crystal, case, functional, length of the new Si-Br bond in the product [Å]
silicon (100)-(2×1) with a single chlorine on each dimer atom, "etch step (*Si)2(*SiCl)Si• + HBr(g) → (*Si)2(*SiCl)SiBr + H(g) (the dangling bond taking Br from HBr), 1.18 nm² supercell", r2SCAN+rVV10, 2.22